Computed values

| crystal | symmetry | functional | remark | formation energy per atom [eV atom⁻¹] |
|---|---|---|---|---|
| K2PtI3Br | Amm2 | BLYP | doubtful: it includes the strain energy of another functional's geometry | -1.05 |